a-SiO₂ (4.1 OH nm⁻²) bearing O-Ru(cymene)(chd·H)* from O-H* + Ru(cymene)(chd) → O-Ru(cymene)(chd·H)*, H2 adsorbed, surface cell area 1.45 nm², p = 10 Pa / transition-state theory on HSE06-D3(BJ)//r2SCAN+rVV10 (remark: not checked against measurements; one patch of a glass that a learned potential made; the precursor's own reaction is doubtful; the slab has a lower form) / log10 of the equilibrium fractional coverage of the molecular (non-dissociated) precursor state at 250 °C, ignoring its reactions: -6.2
clean TiN (100) facet, Co(CO)3(NO) adsorbed on a full inhibitor layer of butanethiol (bound by BuSH → C4H9S* + ½ H2; 5.6 per nm²), A = 1.78 nm² per cell / optB88-vdW//r2SCAN+rVV10 (remark: not checked against measurements; its electronic state is in doubt; the reference layer relaxed to a lower form) / non-dissociative adsorption energy (negative if bound): -0.36 eV
bare amorphous HfO2, reaction HfCp(NMe2)3 → Hf(C5H5)(NMe2)2* + NMe2* (HfCp(NMe2)3 = (cyclopentadienyl)tris(dimethylamido)hafnium), 1.19 nm² cell / rev-vdW-DF2//r2SCAN+rVV10 (remark: r2SCAN+rVV10 missed its lab check on barriers; crowded by its periodic images; one patch of a glass that a learned potential made) / transition-state energy relative to the adsorbed state: 0.26 eV
bare Ru(0001), reaction [C4H9S]* + Si(OH)(OtBu)3 → OH* + [C4H9S]Si(OtBu)3 (Si(OH)(OtBu)3 = tris(tert-butoxy)(hydroxy)silane) at a full inhibitor layer of butanethiol (bound by BuSH → C4H9S* + ½ H2; 5.7 per nm²), 1.57 nm² cell / r2SCAN+rVV10 (remark: not checked against measurements; a surface atom is drawn up, over an unknown barrier; an inhibitor lifts off the surface, over an unknown barrier; from a constrained structure, not a true saddle; its electronic state is in doubt) / TS energy relative to separated reactants: 7.67 eV / transition-state energy relative to the adsorbed state: 8.42 eV
bare W(110), MoO2Cl2 adsorbed on a full inhibitor layer of ethanol (bound by EtOH → C2H5O* + ½ H2; 6.7 per nm²), less one molecule per cell,, 1.48 nm² cell / transition-state theory on r2SCAN+rVV10 (remark: not checked against measurements; it binds more strongly between the inhibitors; the adsorbed precursor is ionized, so this holds only at about one per cell; the reference layer relaxed to a lower form; with estimated vibrations) / Arrhenius Ea for molecular desorption at 400 °C: 0.78 eV / log10 of the prefactor of molecular desorption in s⁻¹ at 400 °C: 16.4 / log10(k_des/s⁻¹) for molecular desorption at 250 °C: 8.9 / log10(k_des/s⁻¹) for molecular desorption at 400 °C: 10.6 / log10(k_des/s⁻¹) for molecular desorption at 550 °C: 11.6
amorphous Si₃N₄, surface groups: 4.3 NH₂/nm² + 4.3 NH/nm², reaction C4H11O3Si* + H2 → Si(nBu)(OH)3 + H* at a full inhibitor layer of butyltrihydroxysilane (bound by Si(nBu)(OH)3 + NH2* → SiC4H11O3* + NH3; 3.4 per nm²), surface cell area 1.16 nm², p = 10 Pa / transition-state theory on r2SCAN+rVV10 (remark: this method missed its lab check on layers' densities and losses; its edge-sharing tetrahedra may be unusually reactive; one patch of a glass that a learned potential made; the slab has a lower form) / Arrhenius activation energy of the surface reaction starting from the adsorbed state at 250 °C: 2.82 eV / log10 of the frequency factor for reaction of the adsorbed molecule in s⁻¹ at 250 °C: 10.8 / log10 of the forward rate constant from the adsorbed state (s⁻¹) at 250 °C: -16.4 / log kb (base 10, backward reaction, s⁻¹) at 250 °C: -1.3 / −kB d ln k_des/d(1/T) of the gaseous product at 250 °C: 1.13 eV / log10 of the pre-exponential factor for product desorption in s⁻¹ at 250 °C: 20.4
clean (100) surface of copper, reaction [C4H9S]* + Hf(NMe2)4 → NMe2* + [C4H9S]Hf(NMe2)3 (Hf(NMe2)4 = tetrakis(dimethylamido)hafnium) at a full inhibitor layer of butanethiol (bound by BuSH → C4H9S* + ½ H2; 5.9 per nm²), less one molecule per cell,, surface cell area 1.01 nm², p = 10 Pa / transition-state theory on rev-vdW-DF2//r2SCAN+rVV10 (remark: not checked against measurements; a surface atom is drawn up, over an unknown barrier; an inhibitor lifts off the surface, over an unknown barrier; from a constrained structure, not a true saddle; the reference layer relaxed to a lower form; with estimated vibrations) / log10 of the forward rate constant from the adsorbed state (s⁻¹) at 250 °C: -16.8
native cobalt oxide, modelled as wurtzite CoO(0001) with 5.7 bridging OH/nm², Mo(C6H6)2 adsorbed, A = 1.40 nm² per cell / optB88-vdW//r2SCAN+rVV10 (remark: not checked against measurements; a structure isn't fully relaxed; this method nearly closes the oxide's gap) / non-dissociative adsorption energy (negative if bound): -0.87 eV
dimerized Si(100)-(2×1) slab bearing one OH per dimer along one side of the row and one H per dimer along the other, reaction O-H* + HfCp(NMe2)3 → O-Hf(C5H5)(NMe2)2* + HNMe2 (HfCp(NMe2)3 = (cyclopentadienyl)tris(dimethylamido)hafnium), A = 1.18 nm² per cell / optB88-vdW//r2SCAN+rVV10 (remark: r2SCAN+rVV10 missed its lab check on barriers) / transition-state energy relative to the adsorbed state: 0.01 eV / TS energy relative to separated reactants: -1.13 eV
amorphous Al₂O₃ with 7.2 OH/nm², bis(acetylacetonato)dicarbonylruthenium adsorbed, A = 2.22 nm² per cell / ωB97M-V//r2SCAN+rVV10 (remark: not checked against measurements; one patch of a glass that a learned potential made; the slab has a lower form) / non-dissociative adsorption energy (negative if bound): -1.55 eV
Ge(100)-(2×1), with one H on each dimer atom, reaction Ge-H* + MoOCl4 → Ge-Cl* + MoHOCl3, 1.28 nm² cell / rev-vdW-DF2//r2SCAN+rVV10 (remark: not checked against measurements) / energy change of reaction from isolated reactants to adsorbed products: -0.42 eV / reaction energy from the separated reactants to the separated products: -0.09 eV / ΔE_des (gaseous product): 0.33 eV
hydroxylated monoclinic ZrO2(-111), with 4.5 bridging OH per nm², carrying the product of O-H* + MoO2(acac)2 → O-MoO2(acac)* + Hacac, H2 adsorbed, 1.33 nm² cell / transition-state theory on optB88-vdW//r2SCAN+rVV10 (remark: not checked against measurements) / Arrhenius Ea for molecular desorption at 250 °C: 0.07 eV / log10(k_des/s⁻¹) for molecular desorption at 150 °C: 12.9 / log10(k_des/s⁻¹) for molecular desorption at 250 °C: 13.0
clean (110) surface of molybdenum, reaction Si(OH)(OtBu)3 → Si(OtBu)3* + OH* (Si(OH)(OtBu)3 = tris(tert-butoxy)(hydroxy)silane) at a full inhibitor layer of aniline (bound by aniline → C6H6N* + ½ H2; 2.6 per nm²), less one molecule per cell,, A = 1.54 nm² per cell / optB88-vdW//r2SCAN+rVV10 (remark: not checked against measurements) / energy change of reaction from isolated reactants to adsorbed products: -1.03 eV